First-principles data

compound; space group; functional; K0 [GPa]
SrMnRhP2; I-4m2; r2SCAN meta-GGA; 75
LaPd5Ge2; Immm; r2SCAN meta-GGA; 136
CaNi(CO3)2; No. 148; r2SCAN+U; 109
C18H18O6Zn; C2; r2SCAN+rVV10; 15